[r2SCAN with a full core hole] a-GaZnO (Ga:Zn = 2:1), O atom (neighbours Ga at 1.86 Å (which has 4 O), Zn at 2.00 Å (4 O), Zn at 2.01 Å (4 O), Zn at 2.15 Å (4 O)), lower-energy rearrangement of defect-free quenched sample 8, with a broadening of 1 eV, photon energies calibrated to the peak measured for ZnO (remark: not checked against measurements; a learned potential made the glass): O K-edge absorption cross section at the 1st of 3 peaks = 0.99 Mb, σ_peak (O K-edge, 2nd of 3 peaks) = 1.39 Mb, σ_peak (O K-edge XAS, peak 3 of 3) = 0.33 Mb
[ωB97M-V//ωB97X-D3(BJ)] gas-phase ion-pair production with cation rearrangement (e⁻ + TaCl4(NiPr2) → TaCl4⁻ + NiPr2⁺ + e⁻) (remark: not checked against measurements; a ground state's spin is unsure): minimum energy thermochemically required for the reaction at 0 K = 5.87 eV
[PBEsol ΔSCF on r2SCAN+rVV10 geometries] bare Mo(110), C atom (bonded to 3 H and C; one of 4 alike) of intact adsorbed Hf(NEtMe)4, coverage 0.65 per nm² (remark: not checked against measurements; a charge-transfer final state, so the main line may lie higher): core-level C 1s binding-energy shift (relative to C bonded to 3 H and C in gaseous Hf(NEtMe)4, after adding the adsorbate-free surface's work function) = -0.01 eV
[rev-vdW-DF2 on r2SCAN+rVV10 geometries] glassy Hf2Si2O5N2, one triplet O2 molecule (remark: not checked against measurements; a learned potential made the glass; the search can miss sites where the gas takes an electron or reacts; for the intact gas, which may also react with the glass; may be too low, as a cell with no path isn't counted; in some cells what the saddle joins is unconfirmed, or the gas is partly an ion, which semilocal DFT favours, or some of the gas's spin passes to the glass, or the top is approximate, as no saddle converged): median activation energy of permeability for 4 model cells (peak of the lowest-barrier path across the glass, gas-phase reference) = 2.29 eV, diffusion energy barrier ΔE_diff (top of the easiest pathway through the glass, with the lowest-energy site as zero), median value for 4 cells = 2.43 eV
[r2SCAN with half a core hole] a-InZnO (In:Zn = 1:5), O atom (neighbours Zn at 1.92 Å (which has 4 O), Zn at 1.98 Å (4 O), Zn at 2.01 Å (4 O), In at 2.25 Å (5 O)), defect-free, melt-quenched sample 1, broadened by 1 eV, energy scale aligned to the experimental peak of ZnO (remark: not checked against measurements; a learned potential made the glass): O K-edge absorption cross section at the 1st of 3 peaks = 0.85 Mb, σ_peak (O K-edge, 2nd of 3 peaks) = 1.12 Mb, σ_peak (O K-edge XAS, peak 3 of 3) = 0.41 Mb
[r2SCAN ΔSCF on r2SCAN+rVV10 geometries] α-cristobalite SiO2(101) with 4.9 single silanols per nm², Cl atom (in ClH3NSi; bonded to Si) of the adsorbed product of the step O-SiHCl2* + NH3 → O-SiHCl(NH2)* + HCl (earlier: SiHCl3 binds at O-H and loses Cl as HCl), coverage 0.61 per nm² (remark: not checked against measurements; the product may have lower forms): EB(Cl 2p3/2) − EB(Cl 2p3/2, Cl bonded to Si in SiHCl3 gas) = -0.60 eV, ΔBE_initial(Cl 2p3/2) vs. Cl bonded to Si in SiHCl3(g) = -0.01 eV, core-hole screening part of the Cl 2p3/2 CLS relative to Cl bonded to Si in an isolated SiHCl3 molecule = -0.59 eV
[rev-vdW-DF2] Ru(acac)3* ⟶ Ru(acac)2* + acac* over Ru(0001) at a precoverage of 5.7 NH nm⁻², 1.59 nm² cell, acac: acetylacetonate (remark: this method missed its lab check on clean surfaces' barriers; the barrier may be far too high, as the path may not begin at the reactant's lowest pose; DFT didn't follow the whole path): activation energy from the adsorbed reactant = 0.71 eV
[DFT-r2SCAN] a-InGaZnO (In:Ga:Zn = 2:1:2), O atom (bonded to 1 In, 2 Ga and 1 Zn; to 1 In, 1 Ga and 2 Zn without the defect; 2.05 Å from the defect) at an O vacancy (charge +2; the missing O was bonded to 2 In, 1 Ga and 1 Zn; nearest metals Ga at 2.1 Å, Zn at 2.4 Å, In at 2.4 Å, In at 2.7 Å and Ga at 3.0 Å) (remark: such values missed their lab check; a learned potential made the glass; includes a lasting rearrangement of the glass; the sign means little, as η is near 1): C_Q (e²qQ/h) of ¹⁷O = -2.60 MHz, ηQ = 0.96
[ωB97X-D3(BJ)] gas-phase ligand transfer Co(acac)2 + SiH2I2 -> Co(acac)I + SiH2IOC(CH3)(CHC(CH3)(O)), acac: acetylacetonate: transition-state entropy at 298 K and 1 bar (relative to the separated reactants, quartet path, step 2 of 2) = -194.6 J/(mol K), zero-point contribution to the transition-state enthalpy (relative to the separated reactants, quartet path, step 2 of 2) = 5.8 kJ/mol
[DD-PBE0 on HSE06 geometries] wurtzite GaN (P63mc), Cd on Ga's site next to Si on Ga's site, charge +1, spin 1/2, about C1 symmetry, nucleus: Cd with 4 N at 2.13 to 2.27 Å, part of the defect, 2.27 Å from the atom with the most spin (remark: the isotropic part lacks core polarization): isotropic part of the hyperfine interaction with cadmium-111 = 394 MHz, b(¹¹¹Cd) [A∥ = a + 2b] = -45.2 MHz
[r2SCAN ΔSCF on HSE06 geometries] Si2N2O on Si(001), Si atom (bonded to 3 O at 1.63 to 1.66 Å and 1 Si at 2.47 Å; 1.4 Å from the defect's centre; 1.3 Å into the amorphous Si2N2O from the interface) at an O vacancy (charge 0; 0.1 Å into the Si from the interface) in a stack (remark: atoms' shifts narrowly missed their lab check; one small model of the interface; the frozen core made Si's shifts 12% too large in test molecules): Si 2p core-level shift relative to the same atom in the defect-free structure = -0.85 eV
[DFT-r2SCAN] rhombohedral GeTe (R3m), polar rhombohedral structure, in biaxial tension in (11-20), equal strains in the plane, free along its normal (remark: past the first instability in r2SCAN): relative volume change at 8% biaxial strain = 12.7 %, relative volume change at 10% biaxial strain = 15.9 %, relative volume change at 12% biaxial strain = 19.1 %, relative volume change at 14% biaxial strain = 22.4 %, relative volume change at 16% biaxial strain = 25.7 %
[r2SCAN molecular dynamics] Si(111) functionalized with OH at one per top Si atom, one impact of a neutral 25 eV Ar atom, θ = 0°, aim point 0.1 Å from the topmost Si atom, impact parameters 0.70 Å to H at 2.1 Å above the top and 0.18 Å to O at 1.7 Å above the top, T = 0 K (remark: one trajectory, not a mean): maximum depth d_max of Ar below the topmost host atom (negative above it) = -2.56 Å, shortest distance reached between the projectile and any hydrogen atom = 1.66 Å, shortest distance reached between the projectile and any oxygen atom = 1.61 Å, shortest distance reached between the projectile and any silicon atom = 2.94 Å, energy of the most energetic Si recoil in the target = 15.19 eV, energy of the most energetic O recoil in the target = 5.32 eV
[r2SCAN on HSE06 geometries] HfO2 (Pca21), N on O's site next to Zr on Hf's site, charge 0, spin 1/2, on the O site with 3 Hf at a mean 2.10 Å, about C1 symmetry, nucleus: N with 2 Hf at 2.10 to 2.18 Å and 1 Zr at 2.19 Å, part of the defect and with the most spin (remark: the electron may be partly the host's own): ¹⁴N quadrupole coupling constant e²qQ/h = 5.94 MHz, spin density integrated over the atom's Voronoi cell = 0.824 electrons
[ωB97X-D3(BJ)] transition state for the gas-phase ligand-exchange reaction SiBr4 + GeH4 → SiHBr3 + GeH3Br, on the singlet potential energy surface: imaginary frequency ν‡ (absolute value) = 237 cm^-1, r_Si–Ge (extra reactant–reactant bond) = 3.12 Å, order of the additional silicon-germanium bond between the two reacting species from Mayer analysis = 0.12, overall charge on the first reactant's atoms by Hirshfeld (stockholder) partitioning = -0.12 e
[ωB97M-V//ωB97X-D3(BJ)] gas-phase abstraction process Al(CH3CH(CH3)O)(CH3)2 + CF3 → Al(CH3C(CH3)O)(CH3)2 + CHF3: heat of reaction ΔH at 298 K = -59.5 kJ/mol, ΔG_rxn (100 °C, 1 bar) = -60.0 kJ/mol, ΔG_rxn (200 °C, 1 bar) = -60.2 kJ/mol, ΔG_rxn (300 °C, 1 bar) = -60.5 kJ/mol, ΔG_rxn (400 °C, 1 bar) = -60.8 kJ/mol